Computed values

Mo in Im-3m (+1.6% biaxial strain in the (001) plane, other dimensions held) was studied in PET-OMat-S (machine-learned potential), where its ΔE vs. the undeformed cell equals 14.11 meV per atom and its average in-plane stress (σ<sub>xx</sub> + σ<sub>yy</sub>)/2 (tensile > 0) equals 8.611 GPa.